With DFT-LDA, we obtain for Sc2AsPO6 (space group No. 160) a C33 of 88.90 GPa, a C44 of 24.90 GPa, a highest zone-center phonon frequency of the computed cell of 831.6 cm^-1, a ν_VRH of 0.361, a polycrystalline P-wave velocity of 6.251 km/s and an aggregate shear-wave velocity V_S of 2.913 km/s.
Calculations on zirconium titanium antimonide (ZrTi6Sb6) (space group No. 191) with DFT (PBEsol) yield a C33 of 238.9 GPa, a C44 of 70.50 GPa, a ν_VRH of 0.223, a polycrystalline P-wave velocity of 5.399 km/s, an aggregate shear-wave velocity V_S of 3.223 km/s and a Θ_D (elastic) of 395.9 K.
Calculations on SrPdAgAs2 (space group P4/nmm) with DFT (PBEsol) yield a C33 of 129.1 GPa, a C44 of 37.30 GPa, a ν_VRH of 0.346, a polycrystalline P-wave velocity of 4.148 km/s, an aggregate shear-wave velocity V_S of 2.014 km/s and a Θ_D (elastic) of 246.7 K.
With DFT (PBEsol), we obtain for tantalum telluride (Ta3Te4) (space group No. 176) a C33 of 151.2 GPa, a C44 of 65.11 GPa, a ν_VRH of 0.232, a polycrystalline P-wave velocity of 3.691 km/s, an aggregate shear-wave velocity V_S of 2.182 km/s and a Θ_D (elastic) of 245.8 K.
With DFT (PBEsol), we obtain for TaWN (space group P4/nmm) a C33 of 583.4 GPa, a C44 of 157.6 GPa, a ν_VRH of 0.266, a polycrystalline P-wave velocity of 5.908 km/s, an aggregate shear-wave velocity V_S of 3.334 km/s and a Θ_D (elastic) of 478.9 K.
Calculations on Nb7Mo intermetallic (space group No. 139) with DFT (PBEsol) yield a C33 of 279.8 GPa, a C44 of 15.34 GPa and a ν_VRH of 0.435.
With DFT (PBEsol), we obtain for Sc3Pd2Ni intermetallic (space group No. 164) a C33 of 189.6 GPa, a C44 of 42.30 GPa, a ν_VRH of 0.338, a polycrystalline P-wave velocity of 5.206 km/s, an aggregate shear-wave velocity V_S of 2.574 km/s and a Θ_D (elastic) of 336.2 K.
Calculations on Rh9La3B2Ge (space group No. 164) with hybrid DFT (HSE06) yield a C33 of 192.8 GPa, a C44 of 77.31 GPa and a ν_VRH of 0.382.
With hybrid DFT (HSE06), we obtain for Y4Ir3Au intermetallic (space group No. 123) a C33 of 203.5 GPa, a C44 of 56.96 GPa and a ν_VRH of 0.337.
Calculations on niobium gallium antimonide (Nb4GaSb2) (space group No. 140) with DFT (PBEsol) yield a C33 of 305.8 GPa, a C44 of 78.48 GPa, a ν_VRH of 0.253, a polycrystalline P-wave velocity of 5.345 km/s, an aggregate shear-wave velocity V_S of 3.075 km/s and a Θ_D (elastic) of 381.2 K.
Calculations on GaTa4GeC2 (space group No. 187) with DFT (PBEsol) yield a C33 of 298.6 GPa, a C44 of 173.0 GPa, a ν_VRH of 0.286, a polycrystalline P-wave velocity of 5.200 km/s, an aggregate shear-wave velocity V_S of 2.848 km/s and a Θ_D (elastic) of 392.5 K.
With DFT (PBEsol), we obtain for BaScSn intermetallic (space group No. 129) a C33 of 44.63 GPa, a C44 of 12.68 GPa, a ν_VRH of 0.313, a polycrystalline P-wave velocity of 3.330 km/s, an aggregate shear-wave velocity V_S of 1.736 km/s and a Θ_D (elastic) of 180.8 K.
With DFT-LDA, we obtain for potassium copper iridium hydride (K2CuIrH6) (space group No. 164) a C33 of 187.3 GPa, a C44 of 3.46 GPa and a ν_VRH of 0.298.
With DFT (PBEsol), we obtain for Zr4PtAg (space group P4/mmm) a C33 of 152.0 GPa, a C44 of 74.51 GPa, a ν_VRH of 0.322, a polycrystalline P-wave velocity of 4.660 km/s, an aggregate shear-wave velocity V_S of 2.388 km/s and a Θ_D (elastic) of 293.1 K.
With DFT (PBEsol), we obtain for YGa2 intermetallic (space group No. 191) a C33 of 103.9 GPa, a C44 of 63.37 GPa, a ν_VRH of 0.203, a polycrystalline P-wave velocity of 5.093 km/s, an aggregate shear-wave velocity V_S of 3.107 km/s and a Θ_D (elastic) of 375.1 K.
Calculations on RuCu8 intermetallic (space group No. 139) with DFT (r2SCAN) yield a C33 of 204.2 GPa, a C44 of 89.92 GPa, a ν_VRH of 0.368, a polycrystalline P-wave velocity of 5.054 km/s, an aggregate shear-wave velocity V_S of 2.307 km/s and a Θ_D (elastic) of 340.4 K.
Calculations on Sc4CSeS2 (space group No. 139) with DFT (PBEsol) yield a C33 of 241.5 GPa, a C44 of 56.96 GPa, a highest zone-center phonon frequency of the computed cell of 535.3 cm^-1, a ν_VRH of 0.220, a polycrystalline P-wave velocity of 7.092 km/s and an aggregate shear-wave velocity V_S of 4.247 km/s.
With DFT (PBEsol), we obtain for Mg3ZrCu4 intermetallic (space group No. 166) a C33 of 169.4 GPa, a C44 of 29.04 GPa, a ν_VRH of 0.309, a polycrystalline P-wave velocity of 5.009 km/s, an aggregate shear-wave velocity V_S of 2.631 km/s and a Θ_D (elastic) of 351.2 K.
With DFT (r2SCAN), we obtain for Ca2Ba2P2O (space group No. 139) a C33 of 91.63 GPa, a C44 of 24.92 GPa, a ν_VRH of 0.228, a polycrystalline P-wave velocity of 5.010 km/s, an aggregate shear-wave velocity V_S of 2.975 km/s and a Θ_D (elastic) of 331.8 K.
With DFT (PBEsol), we obtain for hafnium niobium nitride (HfNb2N) (space group No. 129) a C33 of 327.7 GPa, a C44 of 51.14 GPa, a ν_VRH of 0.360, a polycrystalline P-wave velocity of 5.277 km/s, an aggregate shear-wave velocity V_S of 2.466 km/s and a Θ_D (elastic) of 337.2 K.
With SOGGA, we obtain for Ir3Cu intermetallic (space group No. 123) a C33 of 397.3 GPa, a C44 of 203.5 GPa and a ν_VRH of 0.269.
Calculations on sodium magnesium aluminum sulfide (NaMg2AlS4) (space group No. 121) with DFT (PBEsol) yield a C33 of 40.46 GPa, a C44 of 26.53 GPa, a ν_VRH of 0.360, a polycrystalline P-wave velocity of 5.527 km/s, an aggregate shear-wave velocity V_S of 2.582 km/s and a Θ_D (elastic) of 306.7 K.
Calculations on Ge3Si2C (space group No. 156) with DFT (PBEsol) yield a C33 of 218.9 GPa, a C44 of 54.93 GPa, a ν_VRH of 0.242, a Vickers hardness predicted by an empirical model of 8.681 GPa, a polycrystalline P-wave velocity of 6.231 km/s and an aggregate shear-wave velocity V_S of 3.636 km/s.
Calculations on strontium magnesium gallium germanide (SrMgGaGe2) (space group No. 119) with DFT (PBEsol) yield a C33 of 82.99 GPa, a C44 of 15.87 GPa, a ν_VRH of 0.317, a polycrystalline P-wave velocity of 4.050 km/s, an aggregate shear-wave velocity V_S of 2.096 km/s and a Θ_D (elastic) of 249.5 K.